Calculated properties

compound; space group; system; functional; result
Na2Ta2O3S3; R3; -; SevenNet-l3i5 (machine-learned potential); frequency of the lowest Γ-point optical mode (negative values denote imaginary frequencies) -54.91 cm^-1
InAl2N2As; Imm2, No. 44; -; PET-OMat-S (machine-learned potential); frequency of the lowest Γ-point optical mode (negative values denote imaginary frequencies) 80.10 cm^-1
CoNi2Pd2; R3m; -; PET-OMat-S (machine-learned potential); frequency of the lowest Γ-point optical mode (negative values denote imaginary frequencies) 63.17 cm^-1
Na2TiWO6; R3, No. 146; -; PET-OMAD-S (machine-learned potential); frequency of the lowest Γ-point optical mode (negative values denote imaginary frequencies) 68.56 cm^-1
SiGe; Pmna; +1.5% shear strain between [100] and [010]; GFN1-xTB (tight binding); frequency of the lowest Γ-point optical mode (negative values denote imaginary frequencies) 64.33 cm^-1
ordered In0.25Ga0.75As; P-43m, No. 215; -; DFT-LDA; frequency of the lowest Γ-point optical mode (negative values denote imaginary frequencies) 60.53 cm^-1
WNi; P4/mmm, No. 123; -1.2% (001) biaxial strain; PET-OMat-S (machine-learned potential); frequency of the lowest Γ-point optical mode (negative values denote imaginary frequencies) 164.5 cm^-1
CsO; Immm, No. 71; -; GGA-PBE; frequency of the lowest Γ-point optical mode (negative values denote imaginary frequencies) 61.24 cm^-1
Hg3Zn2S3Se2; Cm, No. 8; -; Stillinger-Weber (force field); frequency of the lowest Γ-point optical mode (negative values denote imaginary frequencies) 51.37 cm^-1
AuAgCd2; Fm-3m, No. 225; -; DFT-LDA; frequency of the lowest Γ-point optical mode (negative values denote imaginary frequencies) 108.6 cm^-1
trirutile Li2TiF6; -; -0.5% strain applied along the [100] axis; GGA-PBE; "frequency of the lowest Γ-point optical mode (negative values denote imaginary frequencies) 76.41 cm^-1; average high-frequency dielectric constant 2.427; isotropically averaged refractive index n(λ → ∞) 1.558"
CuAlC2O6; R-3, No. 148; +0.75% (0001) biaxial strain; MACE-MPA-0 (machine-learned potential); frequency of the lowest Γ-point optical mode (negative values denote imaginary frequencies) 82.46 cm^-1